An O atom (bonded to S, and to Zr of the surface) of intact adsorbed MeSO3H on hydroxylated monoclinic ZrO2(-111), with 4.5 bridging OH per nm² (coverage 0.75 per nm²) was studied in r2SCAN ΔSCF on r2SCAN+rVV10 geometries (remark: its lab check passed, but had no case like this; at best metastable, as a reacted form is lower; a bond of the surface opens), where its O 1s BE (vs. E_vac of the adsorbate-free surface, one-point calibration to experiment) equals 537.14 eV, its binding energy offset of the oxygen 1s photoemission peak from the substrate's own peak equals 2.48 eV, its O 1s CLS in the initial-state approximation, relative to the substrate peak equals 1.14 eV and its O 1s core-level shift from the substrate line (final-state part only) equals 1.34 eV.
A surface O atom (bonded to Si, and to Zn of the adsorbate; 0.4 Å below the adsorbate-free surface's top heavy atom; one of 2 alike) beside the adsorbed product of the step O-H* + O-Zn(OH)* → (O)2Zn* + H2O (earlier: ZnMe2 binds at O-H and loses Me as CH4, then H2O replaces the grafted group's Me with OH, releasing CH4) on amorphous SiO2 with 4.1 OH per nm² (coverage 0.69 per nm²) was studied in HSE06 ΔSCF on r2SCAN+rVV10 geometries (remark: its lab check passed, but had no case like this; one small patch, and a learned potential made the glass; the surface is metastable, as it has a lower form; the product may have lower forms), where its O 1s BE (vs. E_vac of the adsorbate-free surface, one-point calibration to experiment) equals 536.85 eV and its binding energy offset of the oxygen 1s photoemission peak from the substrate's own peak equals -1.32 eV.
Within PBEsol ΔSCF on r2SCAN+rVV10 geometries, a surface O atom (bonded to H and 2 Hf, and to Si of the adsorbate; 0.2 Å above the adsorbate-free surface's top heavy atom) beside the adsorbed product of the step O-H* + Si2Cl6 → O-Si(SiCl3)Cl2* + HCl (SiCl3 = trichlorosilyl) on hydroxylated monoclinic HfO2(001), with 7.6 bridging OH per nm² (coverage 0.95 per nm²) (remark: its lab check passed, but had no case like this; the product may have lower forms) is found to have an O 1s BE (vs. E_vac of the adsorbate-free surface, one-point calibration to experiment) of 537.82 eV and a binding energy offset of the oxygen 1s photoemission peak from the substrate's own peak of 2.42 eV.
Within PBEsol ΔSCF on r2SCAN+rVV10 geometries, an O atom (bonded to C, and to Al of the surface; accepting an H bond from O) of intact adsorbed 2,2,6,6-tetramethyl-3,5-heptanedione (enol) on amorphous Al2O3 with 7.2 OH groups/nm² (at a coverage of 0.45/nm²) (remark: its lab check passed, but had no case like this; one small patch, and a learned potential made the glass; the surface is metastable, as it has a lower form) is found to have an O 1s BE (vs. E_vac of the adsorbate-free surface, one-point calibration to experiment) of 537.58 eV and a binding energy offset of the oxygen 1s photoemission peak from the substrate's own peak of 1.54 eV.